| compound | case | method | remark | ΔE_sol (free gas → dissolved state, negative if exothermic) [eV] | ZPE correction to the solution energy [eV] |
|---|---|---|---|---|---|
| densified SiO2 glass | one He atom, lowest-energy interstitial site of one cell, centre 2.86 Å from the nearest pristine host atom, shortest contact with the host He···O 2.87 Å | r2SCAN+rVV10 | not checked against measurements; the glass is a bond-switching model | -0.03 | 0.02 |